Calculations on rhombohedral Ba<sub>2</sub>Sr(BO<sub>3</sub>)<sub>2</sub> (R-3m, rhombohedral) with r²SCAN yield a √⟨u²⟩ per Cartesian component for Ba at 0 K of 0.039 Å, a √⟨u²⟩ per Cartesian component for Sr at 0 K of 0.039 Å, a √⟨u²⟩ per Cartesian component for B at 0 K of 0.055 Å and a √⟨u²⟩ per Cartesian component for O at 0 K of 0.065 Å.

Calculations on Hf2ZrN (Cmmm) with r²SCAN yield a √⟨u²⟩ per Cartesian component for Hf at 0 K of 0.028 Å, a √⟨u²⟩ per Cartesian component for Zr at 0 K of 0.036 Å and a √⟨u²⟩ per Cartesian component for N at 0 K of 0.052 Å.

With r²SCAN, we obtain for orthorhombic Ba<sub>2</sub>Y(CO<sub>3</sub>)<sub>2</sub>F<sub>3</sub> (Pbcn, orthorhombic) a √⟨u²⟩ per Cartesian component for Ba at 0 K of 0.037 Å, a √⟨u²⟩ per Cartesian component for Y at 0 K of 0.036 Å, a √⟨u²⟩ per Cartesian component for C at 0 K of 0.052 Å, a √⟨u²⟩ per Cartesian component for O at 0 K of 0.063 Å and a √⟨u²⟩ per Cartesian component for F at 0 K of 0.064 Å.

With r²SCAN, we obtain for tetragonal PdB<sub>2</sub>O<sub>4</sub> (I-42d, tetragonal) a √⟨u²⟩ per Cartesian component for Pd at 0 K of 0.031 Å, a √⟨u²⟩ per Cartesian component for B at 0 K of 0.047 Å and a √⟨u²⟩ per Cartesian component for O at 0 K of 0.047 Å.

With r²SCAN, we obtain for monoclinic Ca<sub>2</sub>ZrTiO<sub>6</sub> (P2<sub>1</sub>/c, monoclinic) a √⟨u²⟩ per Cartesian component for Ca at 0 K of 0.049 Å, a √⟨u²⟩ per Cartesian component for Zr at 0 K of 0.033 Å, a √⟨u²⟩ per Cartesian component for Ti at 0 K of 0.039 Å and a √⟨u²⟩ per Cartesian component for O at 0 K of 0.057 Å.

With r²SCAN+rVV10, we obtain for monoclinic Ag<sub>2</sub>AlTe<sub>3</sub> (Cc, monoclinic) a √⟨u²⟩ per Cartesian component for Ag at 0 K of 0.052 Å, a √⟨u²⟩ per Cartesian component for Al at 0 K of 0.058 Å and a √⟨u²⟩ per Cartesian component for Te at 0 K of 0.044 Å.

Calculations on BaSrMgTe3 (Pnma) with r²SCAN+rVV10 yield a √⟨u²⟩ per Cartesian component for Ba at 0 K of 0.042 Å, a √⟨u²⟩ per Cartesian component for Sr at 0 K of 0.049 Å, a √⟨u²⟩ per Cartesian component for Mg at 0 K of 0.061 Å and a √⟨u²⟩ per Cartesian component for Te at 0 K of 0.042 Å.

Calculations on monoclinic SrRuO<sub>3</sub> (C2/m, monoclinic) with r²SCAN yield a √⟨u²⟩ per Cartesian component for Sr at 0 K of 0.039 Å, a √⟨u²⟩ per Cartesian component for Ru at 0 K of 0.029 Å and a √⟨u²⟩ per Cartesian component for O at 0 K of 0.053 Å.

Calculations on triclinic LuWO<sub>4</sub>Cl (P-1, triclinic) with r²SCAN yield a √⟨u²⟩ per Cartesian component for Lu at 0 K of 0.032 Å, a √⟨u²⟩ per Cartesian component for W at 0 K of 0.030 Å, a √⟨u²⟩ per Cartesian component for O at 0 K of 0.063 Å and a √⟨u²⟩ per Cartesian component for Cl at 0 K of 0.059 Å.

With r²SCAN, we obtain for ilmenite-type MgGeO<sub>3</sub> (R-3, rhombohedral) a √⟨u²⟩ per Cartesian component for Mg at 0 K of 0.048 Å, a √⟨u²⟩ per Cartesian component for Ge at 0 K of 0.032 Å and a √⟨u²⟩ per Cartesian component for O at 0 K of 0.050 Å.

Calculations on Na3RhCl6 (sodium hexachlororhodate(III)) (P-31c, trigonal) with r²SCAN yield a √⟨u²⟩ per Cartesian component for Na at 0 K of 0.075 Å, a √⟨u²⟩ per Cartesian component for Rh at 0 K of 0.041 Å and a √⟨u²⟩ per Cartesian component for Cl at 0 K of 0.063 Å.

With r²SCAN, we obtain for CuCd2InS4 (I-42m) a √⟨u²⟩ per Cartesian component for Cu at 0 K of 0.056 Å, a √⟨u²⟩ per Cartesian component for Cd at 0 K of 0.046 Å, a √⟨u²⟩ per Cartesian component for In at 0 K of 0.042 Å and a √⟨u²⟩ per Cartesian component for S at 0 K of 0.052 Å.

With r²SCAN, we obtain for rhombohedral NaSr<sub>3</sub>PdO<sub>6</sub> (R-3c, rhombohedral) a √⟨u²⟩ per Cartesian component for Na at 0 K of 0.060 Å, a √⟨u²⟩ per Cartesian component for Sr at 0 K of 0.039 Å, a √⟨u²⟩ per Cartesian component for Pd at 0 K of 0.030 Å and a √⟨u²⟩ per Cartesian component for O at 0 K of 0.058 Å.

Calculations on tetragonal Mg<sub>2</sub>ZnWN<sub>4</sub> (I-42m, tetragonal) with r²SCAN yield a √⟨u²⟩ per Cartesian component for Mg at 0 K of 0.050 Å, a √⟨u²⟩ per Cartesian component for Zn at 0 K of 0.042 Å, a √⟨u²⟩ per Cartesian component for W at 0 K of 0.026 Å and a √⟨u²⟩ per Cartesian component for N at 0 K of 0.052 Å.

With r²SCAN+rVV10, we obtain for monoclinic NdSe<sub>2</sub> (P2<sub>1</sub>/c, monoclinic) a √⟨u²⟩ per Cartesian component for Nd at 0 K of 0.036 Å and a √⟨u²⟩ per Cartesian component for Se at 0 K of 0.042 Å.

Calculations on orthorhombic TlMnCl<sub>3</sub> (Pnma, orthorhombic) with r²SCAN+U+rVV10 yield a √⟨u²⟩ per Cartesian component for Tl at 0 K of 0.046 Å, a √⟨u²⟩ per Cartesian component for Mn at 0 K of 0.053 Å and a √⟨u²⟩ per Cartesian component for Cl at 0 K of 0.060 Å.